{"formula": "YAlN2", "sg": "No. 156", "case": "+3% uniaxial deformation along [1-100]", "xc": "DFT (LDA)", "strain-induced change in total energy [meV per atom]": 4.736, "σ (uniaxial, tension positive) [GPa]": 3.605}
{"formula": "SnPb4SeTe4", "sg": "No. 12", "case": "-1% uniaxial deformation along [001]", "xc": "DFT-r2SCAN", "strain-induced change in total energy [meV per atom]": 0.452, "σ (uniaxial, tension positive) [GPa]": -0.428}
{"formula": "tetragonal SiS2", "sg": "I-42d", "case": "+0.8% biaxial strain in the (110) plane", "xc": "DFT-r2SCAN", "strain-induced change in total energy [meV per atom]": 0.488, "mean in-plane stress σ_∥ (positive = tensile) [GPa]": 0.491}
{"formula": "InGa2P2As", "sg": "No. 119", "case": "+1.2% (001) biaxial strain", "xc": "BEEF-vdW", "strain-induced change in total energy [meV per atom]": 2.042, "mean in-plane stress σ_∥ (positive = tensile) [GPa]": 1.189}
{"formula": "Ga3AlPAs3", "sg": "Pmm2", "case": "+0.5% biaxial strain in the (001) plane", "xc": "SevenNet-0 (machine-learned potential)", "strain-induced change in total energy [meV per atom]": 0.338, "mean in-plane stress σ_∥ (positive = tensile) [GPa]": 0.470}
{"formula": "CaO", "case": "-1.6% uniaxial deformation along [110]", "xc": "rigid-ion Morse (force field)", "strain-induced change in total energy [meV per atom]": 1.545, "σ (uniaxial, tension positive) [GPa]": -2.270}
{"formula": "InGa2AlAs4", "sg": "No. 25", "case": "-1.6% (001) biaxial strain", "xc": "r2SCAN+D3(BJ)", "strain-induced change in total energy [meV per atom]": 4.384, "mean in-plane stress σ_∥ (positive = tensile) [GPa]": -1.880}
{"formula": "K2InBiCl6", "sg": "No. 146", "case": "applied [11-20]–[0001] shear of +1.12%", "xc": "DFT-r2SCAN", "strain-induced change in total energy [meV per atom]": 0.090, "tangential stress [GPa]": 0.076}
{"formula": "Sc2AlF9", "sg": "P-3m1", "case": "-1.6% biaxial strain in the (0001) plane", "xc": "DFT-r2SCAN", "strain-induced change in total energy [meV per atom]": 2.813, "mean in-plane stress σ_∥ (positive = tensile) [GPa]": -1.928}
{"formula": "ZnTe", "case": "+1.2% uniaxial deformation along [110]", "xc": "DFT-r2SCAN", "strain-induced change in total energy [meV per atom]": 0.788, "σ (uniaxial, tension positive) [GPa]": 0.784}
{"formula": "hexagonal-diamond Ge", "case": "+1.2% (11-20) biaxial strain", "xc": "vdW-DF3-opt2", "strain-induced change in total energy [meV per atom]": 3.170, "mean in-plane stress σ_∥ (positive = tensile) [GPa]": 1.734}
{"formula": "MgZnSe2", "sg": "No. 160", "case": "+3% (0001) biaxial strain, out-of-plane dimension fixed", "xc": "PET-OMat-S (machine-learned potential)", "strain-induced change in total energy [meV per atom]": 15.43, "mean in-plane stress σ_∥ (positive = tensile) [GPa]": 3.050}
{"formula": "InSiS3", "sg": "No. 162", "case": "+1% (0001) biaxial strain, out-of-plane dimension fixed", "xc": "rVV10", "strain-induced change in total energy [meV per atom]": 1.939, "mean in-plane stress σ_∥ (positive = tensile) [GPa]": 1.418}
{"formula": "rhombohedral BaBiO3", "case": "+2.25% (11-20) biaxial strain, out-of-plane dimension fixed", "xc": "r2SCAN+rVV10", "remark": "doubtful: the cells may differ in a second way, such as a distortion that only some of them made, so their differences needn't come from the stated change", "strain-induced change in total energy [meV per atom]": 11.83}
{"formula": "CsAcTeSe", "sg": "R3m", "case": "-1% uniaxial strain along [11-20]", "xc": "MACE-MPA-0 (machine-learned potential)", "strain-induced change in total energy [meV per atom]": 0.565, "σ (uniaxial, tension positive) [GPa]": -0.415}
{"formula": "AlN", "case": "applied [0001]–[1-100] shear of +1.5%", "xc": "PET-OMat-S (machine-learned potential)", "strain-induced change in total energy [meV per atom]": 0.833, "tangential stress [GPa]": 1.687}
{"formula": "V", "sg": "Im-3m", "case": "-1.5% uniaxial strain along [111]", "xc": "MEAM (force field)", "strain-induced change in total energy [meV per atom]": 1.255, "σ (uniaxial, tension positive) [GPa]": -1.923}
{"formula": "CdMgSSe", "sg": "No. 160", "case": "+1.5% (0001) biaxial strain, out-of-plane dimension fixed", "xc": "DFT (LDA)", "strain-induced change in total energy [meV per atom]": 4.488, "mean in-plane stress σ_∥ (positive = tensile) [GPa]": 1.919}
{"formula": "ScAlN2", "sg": "No. 141", "case": "-4.5% (110) biaxial strain", "xc": "PET-OMat-S (machine-learned potential)", "strain-induced change in total energy [meV per atom]": 72.86, "mean in-plane stress σ_∥ (positive = tensile) [GPa]": -27.39}
{"formula": "CdSiP2 chalcopyrite", "case": "+1.5% uniaxial deformation along [100]", "xc": "DFT (LDA)", "strain-induced change in total energy [meV per atom]": 1.133, "σ (uniaxial, tension positive) [GPa]": 1.246}
{"formula": "HgGa2S2Se2", "sg": "No. 5", "case": "applied [100]–[010] shear of +3%", "xc": "DFT-PBEsol", "strain-induced change in total energy [meV per atom]": 1.967, "tangential stress [GPa]": 0.885}
{"formula": "Sc6O", "sg": "No. 162", "case": "-4.5% uniaxial deformation along [0001]", "xc": "SevenNet-l3i5 (machine-learned potential)", "strain-induced change in total energy [meV per atom]": 15.01, "σ (uniaxial, tension positive) [GPa]": -5.130}
{"formula": "GeSi3", "sg": "No. 115", "case": "+2.4% uniaxial deformation along [100]", "xc": "r2SCAN-L", "strain-induced change in total energy [meV per atom]": 6.106, "σ (uniaxial, tension positive) [GPa]": 3.781}
{"formula": "CdZn3Te4", "sg": "No. 115", "case": "-1.6% (001) biaxial strain", "xc": "SevenNet-0 (machine-learned potential)", "strain-induced change in total energy [meV per atom]": 2.069, "mean in-plane stress σ_∥ (positive = tensile) [GPa]": -0.672}
{"formula": "Rh4Bi4Se3S", "sg": "R3", "case": "+1.6% uniaxial strain along [11-20]", "xc": "DFT-PBEsol", "strain-induced change in total energy [meV per atom]": 2.314, "σ (uniaxial, tension positive) [GPa]": 2.283}
{"formula": "zinc blende BeTe", "case": "+0.5% (111) biaxial strain", "xc": "TM", "strain-induced change in total energy [meV per atom]": 0.493, "mean in-plane stress σ_∥ (positive = tensile) [GPa]": 0.720}
{"formula": "Cu", "sg": "Fm-3m", "case": "+1.5% biaxial strain in the (110) plane", "xc": "EAM (force field)", "strain-induced change in total energy [meV per atom]": 3.828, "mean in-plane stress σ_∥ (positive = tensile) [GPa]": 3.420}
{"formula": "FeSi", "sg": "Pm-3m", "case": "+3% biaxial strain in the (001) plane, other dimensions held", "xc": "DFT (LDA)", "strain-induced change in total energy [meV per atom]": 34.15, "mean in-plane stress σ_∥ (positive = tensile) [GPa]": 16.89}
{"formula": "wurtzite CdS", "case": "applied [0001]–[1-100] shear of +2.25%", "xc": "WC", "strain-induced change in total energy [meV per atom]": 0.589, "tangential stress [GPa]": 0.336}
{"formula": "Al5PSb4", "sg": "No. 82", "case": "+1.2% (001) biaxial strain", "xc": "LAK", "strain-induced change in total energy [meV per atom]": 2.504, "mean in-plane stress σ_∥ (positive = tensile) [GPa]": 1.156}
{"formula": "SbSO", "sg": "No. 139", "case": "-2% uniaxial deformation along [110]", "xc": "DFT-HSE06", "strain-induced change in total energy [meV per atom]": 4.600, "σ (uniaxial, tension positive) [GPa]": -4.285}
{"formula": "CdHg5Te6", "sg": "No. 156", "case": "+1.6% uniaxial deformation along [0001]", "xc": "BEEF-vdW", "strain-induced change in total energy [meV per atom]": 1.188, "σ (uniaxial, tension positive) [GPa]": 0.654}